- Cd3PAs (Cmme): DFT (LDA) DOS within ~0.2 eV of E_F 0.219 states/eV per atom
- ε-Cu3Sn (Pmmn), +2.4% biaxial strain parallel to (001), zero out-of-plane strain: r2SCAN+rVV10 DOS within ~0.2 eV of E_F 0.257 states/eV per atom, strain energy per atom 13.35 meV atom⁻¹, average in-plane stress (tensile positive) 6.115 GPa
- fluorite-type cobalt disilicide: DFT-r2SCAN DOS within ~0.2 eV of E_F 0.323 states/eV per atom, mean Fermi velocity ⟨v_F⟩ 7.948 10⁵ m/s
- orthorhombic Sb3InO4S2 (Amm2), P = 8 GPa: DFT-PBEsol DOS within ~0.2 eV of E_F 0.060 states/eV per atom
- TaGe (R-3m): DFT-r2SCAN DOS within ~0.2 eV of E_F 0.698 states/eV per atom, mean Fermi velocity ⟨v_F⟩ 5.185 10⁵ m/s
- hexagonal Ca3VCAs2 (P-6m2): PW91 DOS within ~0.2 eV of E_F 0.587 states/eV per atom, spin polarization near the Fermi level 22.05 %, max. atomic spin moment m_s 1.908 Bohr magnetons
- γ-MoNi3, +0.75% shear deformation between [010] and [001]: DFT (LDA) DOS within ~0.2 eV of E_F 0.778 states/eV per atom
- cubic palladium monogermanide (F-43m): DFT-PBE DOS within ~0.2 eV of E_F 0.485 states/eV per atom, mean Fermi velocity ⟨v_F⟩ 8.837 10⁵ m/s, structural energy difference relative to the Pnma form 441.5 meV atom⁻¹